Calculated properties

At the DFT (r2SCAN) level, K2YCuSb2 (P-4m2) shows a calculated Eg^dir of 1.28 eV.